Calculated properties

Formula; Case; Method; Remark; Result
bare monoclinic HfO2(001); "C atom (in C5H7O2; bonded to 3 H and C; one of 2 alike) of reacted acetylacetone (enol) (split into C5H7O2 (on Hf) and H (on O)), coverage 0.95 per nm²"; PBEsol ΔSCF on r2SCAN+rVV10 geometries; "its lab check passed, but had no case like this; the surface is metastable, as it has a lower form; other products may be lower"; C 1s core-level binding energy (CLBE, from the surface's pre-adsorption vacuum level, aligned to one measured peak) 290.91 eV
F-passivated 2×1 Si(100) surface with each dimer atom capped by a single F; one impact of a neutral 5 eV Cl atom, incident along the normal, on a line that passes 1.31 Å from Si 2.5 Å below the top and 0.63 Å from Si 3.9 Å below the top, slab at 0 K, at the moment of the greatest force on the projectile; r2SCAN+rVV10 on r2SCAN geometries; "not checked against measurements; one trajectory, not a mean"; potential energy U, with U = 0 for the slab at rest and the projectile infinitely far away 2.14 eV